Computed values

W2Mo5 in R-3m, (0001) surface, 19.0 Å film; DFT (PBEsol); work function: 4.05 eV
TaTiRu2 in P4/mmm, tetragonal, (110) facet, d_slab = 8.7 Å; PET-OMat-S (machine-learned potential); surface energy: 2.23 J/m²